Simulation summary

compound, method, d(C–H) at the transition state for the bond being cleaved [Å], length of the forming H-O bond in the transition state [Å], "imaginary frequency of the transition state (magnitude, rigid slab) [cm-1]", net Bader charge of the adsorbate at the transition state [e], "ZPE correction to Ea,fwd [eV]"
the reaction CH3C(CH2)N* + O* → CH3C(CH)N* + OH* on Ni(111), rev-vdW-DF2, 1.44, 1.27, 1558, -1.48, -0.16